SrCaCo4P4 (P4/mmm)
functional: r²SCAN
remark: the magnetic order is undecided
magnetic moment: 0.27 μB/atom

AlCoIr$_2$ (P4/mmm)
functional: r²SCAN
average volume per atom: 13.2 Å3/atom